Computed values

r2SCAN+D4 gives TlSb2O4Br in No. 123 an onset of strong absorption (10 per μm) of 2.433 eV, a reflectance at 589 nm of 24.11 %, a refractive index at 589 nm of 2.928, an extinction coefficient at 589 nm of 0.046, a refractive index at 193 nm of 2.025 and an extinction coefficient at 193 nm of 2.098.
PBEsol predicts that ordered Zn0.5Cd0.5Se0.5Te0.25S0.25 in No. 1 has a lowest optical phonon at the zone centre (negative if imaginary) of 48.85 cm⁻¹.
HSE06+D3(BJ) gives ordered W0.5Mo0.5S1.75Se0.25 in No. 156 a volume of 17 Å³/atom.
rVV10 gives ordered Sn0.75Ge0.25O in No. 107 a volume of 18 Å³/atom.